First-principles data

With PBEsol, we obtain for interstitial O at the asymmetric 77° grain boundary (9 -5 -4 -3)/(-3 8 -5 -7) in hcp Ru (site ranked 73 of 116 from the most stable by a learned potential, 1.09 solute atoms per nm²) (remark: not checked against measurements) a ΔE_seg (reference: solute at its most stable site in bulk Ru, negative = favourable) of -0.57 eV.